DFT results

r2SCAN+rVV10 with HSE06 band edges run on monoclinic RbTi2Br9 in No. 13, aluminum dopant on a titanium site (Al_{Ti}) (remark: further charges may be stable) finished: zero-phonon line for electron capture in charge state 0 = 1.46 eV, d_FC (electron capture, initial charge state 0) = 0.74 eV, average vibrational quantum for electron capture by a centre of charge 0 = 21 meV, lower bound on the electron–phonon coupling strength (Huang–Rhys S) for electron capture at defect charge 0 = 34.2, classical energy barrier to non-radiative electron capture by the defect in charge state 0 = 0.18 eV, peak emission energy E_em for electron capture at charge 0 (if radiative) = 0.73 eV